optB88-vdW//rev-vdW-DF2 run on HCl_ads + O_ads → OH_ads + Cl_ads on silicon-terminated PtSi(011) (indexed with b < a < c) (remark: not checked against measurements; the surface itself rearranges) finished: surface reaction energy ΔE, each adsorbate in its own cell = -2.26 eV
RPBE//rev-vdW-DF2 run on the reaction CH3C(CH2)CH3* → CH3C(CH2)CH2* + H* on Mo/N-terminated β-Mo2N(001) (remark: not checked against measurements) finished: surface reaction energy ΔE, each adsorbate in its own cell = -0.27 eV
rev-vdW-DF2//r²SCAN+rVV10 run on α-cristobalite SiO2(101) at a hydroxyl coverage of 4.9 nm⁻² (one OH per silanol Si), reaction O-SiH3* + NH2 → O-SiH2* + NH3 (hydrogen abstraction by a radical; following O-H* + SiH3(NiPr2) → O-SiH3* + HNiPr2; the grafted Si is bonded to one O of the surface), 1.63 nm² surface cell (remark: not checked against measurements) finished: final-state energy with the by-product desorbed, referenced to the isolated reactants = -0.87 eV, E(adsorbed products before desorption) − E(separated reactants) = -1.44 eV, energy of desorption of the volatile reaction product = 0.57 eV
rev-vdW-DF2 run on Al(C2H5)3F* + TiF3* -> Al(C2H5)2F* + Ti(C2H5)F3* on Al-terminated Al3Ti (110) (remark: this method puts whole depositions too far uphill) finished: surface reaction energy ΔE, each adsorbate in its own cell = -0.82 eV